Computed values

Q: What does r2SCAN give for Sc5Sb2 (No. 63)?
A: The DOS(E_F) (with SOC) is 0.88 per eV per atom.

Task: estimate the HSE06 result for TbCdCr2O8 (No. 119) (remark: 4f levels left out).
Answer: computed minimum direct energy gap 1.70 eV

Q: What does r2SCAN give for YCo3B2 (No. 191)?
A: The perceptual lightness L* is 77, the redness (a*) is 0.00, the yellowness (b*) is 5 and the C*_ab is 5.

Q: What does r2SCAN+rVV10 give for K4AgU3S8 (R-3m)?
A: The ΔE_f is -1.60 eV per atom.

Task: estimate the r2SCAN result for NaLiPdO2 (No. 44).
Answer: energy above the ground-state hull 57 meV atom⁻¹, energy of cohesion 3.80 eV per atom and ρ_calc 4.59 g/cc

Task: estimate the r2SCAN+rVV10 result for RbGd2Ag3Te5 (No. 63).
Answer: average atomic basin volume of rubidium from Bader analysis 28.4 Å3, average atomic basin volume of silver from Bader analysis 22.7 Å3, average atomic basin volume of gadolinium from Bader analysis 18.7 Å3 and average atomic basin volume of tellurium from Bader analysis 40.1 Å3

Q: What does r2SCAN give for Ba2SrSn2 (No. 127)?
A: The magnitude of e²qQ/h at the Sr site is 52.2 MHz, the maximum strontium nuclear quadrupole resonance (NQR) frequency is 8.69 MHz, the principal component of the electric field gradient at the tin site is 10.3 ×10²¹ V/m² and the quadrupole asymmetry parameter for tin is 0.60.

Task: estimate the r2SCAN result for Y2ScAgN (No. 123).
Answer: elastic shear modulus 61.3 GPa, modulus of elasticity 151 GPa, Poisson's ratio 0.23, ρ_calc 5.61 g/cc, bulk modulus of elasticity 93.8 GPa and universal elastic anisotropy (A_U) 0.08

Q: What does r2SCAN give for Zr3TiN4 (R-3m)?
A: The density of states at the Fermi level is 0.34 per eV per atom.

Q: What does r2SCAN give for RbNa2AlF6 (No. 14)?
A: The computed minimum direct energy gap is 7.40 eV.

Q: What does r2SCAN give for LiPoO2Br (P21/m)?
A: The energy offset between the first and second valence bands is 0.00 eV.

Q: What does r2SCAN+rVV10 shifted to the HSE06 gap give for C12H12CdI2N6 (No. 2)?
A: The long-wavelength refractive index is 1.98, the optical permittivity ε_opt is 3.91, the index of refraction at 589 nm is 2.12, the long-wavelength birefringence is 0.549, the birefringence value (Δn) at λ = 589 nm is 0.766 and the energy at which direct absorption first reaches 1 per micrometre is 2.86 eV.

Task: estimate the r2SCAN result for La2Rh2Sn3 (No. 12).
Answer: density of states at the Fermi level 0.62 per eV per atom

Task: estimate the r2SCAN result for Mn2CoAl2B2 (Cmmm).
Answer: stiffness matrix element C44 146 GPa, stiffness matrix element C55 172 GPa and stiffness matrix element C66 163 GPa

Task: estimate the r2SCAN result for SrNi5Si3 (No. 63).
Answer: reflectance at 450 nm 50 %, reflectance at 550 nm 56 %, reflectance at 633 nm 59 % and reflectance at 650 nm 59 %

Task: estimate the r2SCAN+U result for CaNi2(P2O7)2 (No. 1).
Answer: stiffness matrix element C44 37.5 GPa, stiffness matrix element C55 37.2 GPa, stiffness matrix element C66 34.4 GPa, stiffness matrix element C14 4.7 GPa, stiffness matrix element C15 3.0 GPa and stiffness matrix element C16 1.5 GPa

Q: What does r2SCAN give for Zr2V3Fe (No. 166)?
A: The d ln M/d ln V is 5.42 and the bulk modulus of elasticity is 116 GPa.

Q: What does r2SCAN give for Ca3RhZn8 (R3m)?
A: The perceptual lightness L* is 82, the redness (a*) is -1, the yellowness (b*) is 4 and the C*_ab is 4.

Task: estimate the r2SCAN result for LaAgW2O8 (C2/m).
Answer: average electron effective mass 1.90 m0

Q: What does r2SCAN give for Y4Ge2SeS (No. 10)?
A: The average volume per atom is 24.4 Å³ per atom.

Task: estimate the r2SCAN result for LaPdAl3 (No. 107).
Answer: plasma frequency ω_p 4.44 eV, Fermi velocity v_F (rms) 5.75 ×10⁵ m/s, interconnect figure of merit ρλ 15.0 ×10⁻¹⁶ Ω m², lowest free-carrier plasma energy 4.03 eV, maximum Drude plasma frequency 4.63 eV and resistivity–mean free path product along the best axis 14.1 ×10⁻¹⁶ Ω m²

Task: estimate the r2SCAN result for TiCu3Au4 (No. 51).
Answer: wavelength of the reflectance dip 690 nm and reflectivity at the dip wavelength 57 %

Q: What does r2SCAN give for Ca3Ag4Al7 (No. 12)?
A: The incompressibility is 70 GPa.

Q: What does r2SCAN give for CsLiPu2F8 (No. 10)?
A: The net spin moment is 0.83 μB per atom.

Q: What does r2SCAN give for BaSrFe4O8 (No. 44)?
A: The antiferromagnetic-to-paramagnetic transition temperature is 947 K, the mean-field estimate of the ordering temperature is 1530 K, the Weiss temperature is -1470 K, the magnon band width is 175 meV and the maximum magnon velocity is 50 km s⁻¹.

Task: estimate the r2SCAN result for CeNpN3 (No. 62).
Answer: average volume per atom 14.6 Å³ per atom

Q: What does r2SCAN give for CaIn2O4 (No. 62)?
A: The density of states effective mass for electrons is 0.28 m0, the conduction band effective density of states N_c at 300 K is 3.8e+18 cm^-3, the E_CB2 − E_CB1 is 1.61 eV, the m_h is 4.5 m0, the hole DOS mass m_dh is 14 m0 and the hole effective density of states (Nv) at 300 K is 1.3e+21 cm^-3.

Q: What does r2SCAN give for NiCu4Al5 (No. 12)?
A: The density of states at the Fermi level is 0.23 per eV per atom.

Task: estimate the r2SCAN result for Sr4IrO6 (R-3c).
Answer: incompressibility 106 GPa

Task: estimate the r2SCAN result for Sr2NiIrGa4 (No. 38).
Answer: PDOS(E_F) of strontium 4d orbitals per eV per atom of Sr 0.38, PDOS(E_F) of nickel 3d orbitals per eV per atom of Ni 0.41, PDOS(E_F) of iridium 5d orbitals per eV per atom of Ir 0.50, PDOS(E_F) of gallium 4s orbitals per eV per atom of Ga 0.043 and PDOS(E_F) of gallium 4p orbitals per eV per atom of Ga 0.38

Task: estimate the r2SCAN result for Ir2TiGa (No. 139).
Answer: DOS(E_F) (with SOC) 0.25 per eV per atom

Task: estimate the r2SCAN+rVV10 result for CsLi2Ca2Br7 (No. 139).
Answer: density of states effective mass for electrons 1.4 m0, conduction band effective density of states N_c at 300 K 4.2e+19 cm^-3, E_CB2 − E_CB1 0.00 eV, m_h 2.1 m0, hole DOS mass m_dh 4.3 m0 and hole effective density of states (Nv) at 300 K 2.2e+20 cm^-3